First-principles data

crystal  space group  case  theory  remark  result  experiment
Cl2NbS2  C2/m  -1.6% uniaxial strain parallel to [100]  r2SCAN+D3(BJ)  -  mh* (harmonic average over directions) 2.297 m0; E_strain 1.369 meV atom⁻¹; axial stress under uniaxial loading (tensile positive) -1.156 GPa  -
C4SiSn3  P-43m  biaxially strained by +1% in the (001) plane  PBEsol  doubtful: the k-points may have missed a band edge, or a crossing of bands  me* 0.42 m0  -
GeSSeSn  -  2D sheet, biaxially strained in plane by +2%  LDA  -  E_strain 6.167 meV atom⁻¹; average in-plane stress σ2D (+ tensile, − compressive) 1.193 N/m  -
C2Hf2N3Ti3  I4/mmm  biaxially strained by +2.4% in the (001) plane  PBE  -  density of states within about 0.2 eV of the Fermi energy 0.375 states/eV per atom; E_strain 19.89 meV atom⁻¹; mean in-plane stress σ∥ (positive = tensile) 11.83 GPa  -
CNTa4  P-3  -  PET-MAD-S 1.6 (machine-learned potential)  -  softest optical mode frequency at q = 0 (negative if unstable) 81.03 1/cm  -
Mg2Cd4ZnHgTe8  Imm2  +2% biaxial strain in the (001) plane  CHGNet 0.3.0 (machine-learned potential)  -  mean atomic volume 35.1 Å³ per atom  -
lanthanum telluride (La8Te)  P-62m  biaxially strained by +4.5% in the (11-20) plane  PBEsol  -  lattice strain Δd/d0 of the (11-20) planes -3.886 %  -
intermetallic CaBi2  Cmcm  -  BLYP  -  E_f -0.53 eV atom⁻¹  -
purple plague (Al2Au)  Fm-3m  -0.5% uniaxial strain parallel to [111]  r2SCAN  -  a-axis length 6.006 angstrom; density 7.694 g/cm3; mean nearest-neighbour distance 2.596 angstrom; min. Al–1NN distance 2.596 angstrom; distance from aluminum to the furthest atom in its first coordination sphere 2.602 angstrom; mean ε_trans 0.141 %  unstrained Al2Au (C1 (fluorite or antifluorite type), Fm-3m): a = 5.99 Å; unstrained Al2Au (fcc, Fm-3m): density 7.71 g/cm³ (X-ray density from lattice constant)
wurtzite CdTe  P63mc  -  PBE  doubtful  static relative permittivity 12.0  CdTe (zincblende, F-43m): static permittivity 10.36 (300 K)
CGe2Pb2Sn  I-4m2  -  PET-OMAD-S (machine-learned potential)  -  G_Hill 20.97 GPa; aggregate Young's modulus Y (VRH) 55.44 GPa; elastic stiffness c11 82.58 GPa; elastic stiffness c12 30.88 GPa; elastic stiffness c13 42.42 GPa; elastic stiffness c33 71.12 GPa  -
intermetallic LiRuIn2  Fm-3m  biaxially strained by +1.5% in the (110) plane  PBE  -  density of states within about 0.2 eV of the Fermi energy 0.535 states/eV per atom; average Fermi velocity 6.052 10⁵ m/s; E_strain 4.713 meV atom⁻¹; mean in-plane stress σ∥ (positive = tensile) 2.611 GPa  -
hafnium zirconium titanium oxide (HfZr2TiO8)  I-4  -  PBE  -  mh* (harmonic average over directions) 1.620 m0  -
potassium mercury tin sulfide (K2Hg3Sn2S8)  C2  -  PET-OMat-S (machine-learned potential)  -  G_Hill 5.83 GPa; aggregate Young's modulus Y (VRH) 15.36 GPa; Poisson's ratio (Hill) 0.318; polycrystalline longitudinal sound velocity 2.244 km/s; polycrystalline transverse sound velocity 1.159 km/s; Debye temperature from elastic constants 124.4 K  -
MnCoTe2  Pmma  -  WC  -  net magnetization 0.60 Bohr magnetons per atom  -
palladium nickel silicide (PdNiSi2)  P4mm  -  PET-OMat-S (machine-learned potential)  without LO-TO splitting  highest phonon wavenumber at q = 0 (without LO–TO splitting) 374 1/cm  -